optB88-vdW//rev-vdW-DF2 predicts that Al(EtCp)(CH3)2 adsorbed on Al-terminated Ni2Al3(10-11) (remark: the same calculation in rev-vdW-DF2 missed its lab check on binding energies; an adsorbate's ring lies on the surface, and has nearly left its metal) has an adsorption free energy in the harmonic approximation at 200 °C and 10 Pa of -0.62 eV, an adsorption free energy in the harmonic approximation at 300 °C and 10 Pa of -0.32 eV and an adsorption free energy in the harmonic approximation at 400 °C and 10 Pa of -0.02 eV.
r2SCAN-D4/SMD//B3LYP-D4 predicts that Si–O bond scission in aqueous Si(OSiH3)3-OH, a molecular model of SiO2, by H2O with the aid of NH3 (3 further explicit waters, etchant at 1 mol/L, associative path) (remark: this method missed its lab check) has a G_rel of the reactant complex (RC) at 25 °C, with the infinitely separated reactants set to zero of -1.2 kJ/mol, a G(TS1) − G(separated reactants) for Si–O formation at 25 °C of 56.5 kJ/mol, a free energy of intermediate 1 (adduct) at 25 °C with respect to the separated reactants of 40.1 kJ/mol, a Gibbs free energy of the second intermediate (adduct) relative to the separated reactants at 25 °C of 28.3 kJ/mol, a Gibbs free energy of TS3 (H transfer) relative to the separated reactants at 25 °C of 44.5 kJ/mol and a free energy of the Si–O bond-breaking transition state TS4 relative to the isolated reactants at 25 °C of 53.7 kJ/mol.
PBEsol on HSE06 geometries predicts that an oxygen divacancy in rutile GeO2 in P42/mnm (charge +1, spin 1/2, about C2h symmetry, nucleus: Ge with 4 O at 1.86 to 1.97 Å, with the most spin, mean of 2 alike) (remark: the isotropic part lacks core polarization) has a ⁷³Ge Fermi contact hyperfine interaction of -519 MHz and a uniaxial part (A∥ − A_iso)/2 of the Ge-73 hyperfine tensor of -5.63 MHz.
DD-r2SCAN gives Sn on Hf's site next to interstitial H in monoclinic HfO2 in P21/c (net spin 0 μB at charge +1 and 1 μB at charge 0) (remark: one charge is never the lowest (negative U); the host also self-traps holes; such values missed their lab check) a 0 K emission peak width (FWHM) for capture of a VBM hole by the 0 charge state of 0.63 eV.
r2SCAN+rVV10 gives the reaction AsH3(g) → AsH2* + H* (dissociative adsorption; AsH2 goes to the Ga atom and H to the Bi atom) at two bonded surface atoms (bare Ga and bare Bi) on GaAs(110) clean surface (1.35 nm² cell) (remark: this method missed its lab check on barriers) an activation barrier relative to the adsorbed state of 1.05 eV, an apparent barrier referenced to separated reactants of 0.40 eV and an Ea,rev of 0.50 eV.
r2SCAN meta-GGA gives the 11 O atoms (those within 4 Å of the defect) at interstitial H (charge -1; as H on metal; nearest metals Zn at 1.7 Å, Zn at 1.7 Å, Zn at 3.1 Å, Zn at 3.1 Å and Zn at 3.3 Å) in amorphous phase of In-Ga-Zn-O with 1:3:6 cation stoichiometry (remark: not checked against measurements; a learned potential made the glass; usually not the lowest form at this charge; without the cell's charged background, about 0.2 eV higher per unit of positive charge) an average initial-state O 1s BE shift vs. the same atoms in the defect-free cell of -0.09 eV.
r2SCAN meta-GGA gives an O atom (bonded to 1 In, 1 Ga and 1 Zn; 3.27 Å from the defect) at an O vacancy (charge +2; the missing O was bonded to 2 Ga and 2 Zn; nearest metals Ga at 2.1 Å, Zn at 2.2 Å, Zn at 2.5 Å, Ga at 2.6 Å and Ga at 3.4 Å) in amorphous phase of In-Ga-Zn-O with 1:2:1 cation stoichiometry (remark: not checked against measurements; a learned potential made the glass; without the cell's charged background, about 0.2 eV higher per unit of positive charge; with the core hole its sign may differ) an O 1s BE shift (initial state only) vs. mean O BE of the defect-free film of 0.04 eV and a defect-induced initial-state shift in the O 1s binding energy of the same atom of 0.31 eV.
transition-state theory on RPBE//r2SCAN+rVV10 gives the reaction SiH3* → SiH2* + H* (decomposition of an adsorbed fragment; the group's H moves to a surface Al atom that is three or more bonds from its site, and its Si atom bonds to a surface N atom that is two bonds from its site) at two bonded surface atoms (Al-H and N-SiH3) on otherwise clean AlN(10-10) (1.23 nm² cell) (remark: r2SCAN+rVV10 missed its lab check on barriers) a barrier-crossing rate constant at 1100 °C expressed as log10(k/s⁻¹) of 8.7, a barrier-crossing rate constant at 1350 °C expressed as log10(k/s⁻¹) of 9.4 and a barrier-crossing rate constant at 1600 °C expressed as log10(k/s⁻¹) of 9.8.